Calculated properties

B1 Be2 Cs1 F2 O3 (R32) by r2SCAN => lowest optical phonon at the zone centre (negative if imaginary) 69.70 cm⁻¹, mean electronic relative permittivity 2.237, long-wavelength refractive index (mean over directions) 1.496, birefringence (extraordinary less ordinary index) -0.058; vs observed: size of the birefringence 0.0614 (single crystal, at 546 nm)
Br2 Mo1 N2 W1 (P-6m2) by WC => density of states within about 0.2 eV of the Fermi level 0.737 states/eV per atom
Al5 Au1 Co2 Mn1 Pt1 (Pm), keeping the Al₅Co₂MnPtNi lattice by PBEsol => calculated band gap 0.00 eV
Ca2ZrTiO6 (Fm-3m) by PBE (remark: doubtful) => hole mass (harmonic mean over directions) 1.257 m_e
Ga1 La1 N7 Sc5 (Cm) by PBEsol => mean electron effective mass 0.30 m_e
Cu2 Hf1 Mg1 S4 (P-3m1) by PBE => formation energy -0.77 eV/atom
Mg1 O2 Sn1 (P4mm) by PBE+D3(BJ) => volume 17.1 Å³/atom
Mo1 O6 Te1, 2D slab, biaxial in-plane strain ε = +3% by PBE => density of states within about 0.2 eV of the Fermi level 0.307 states/eV per atom, energy relative to the unstrained cell 11.29 meV/atom, mean in-plane stress, positive in tension 2.438 N/m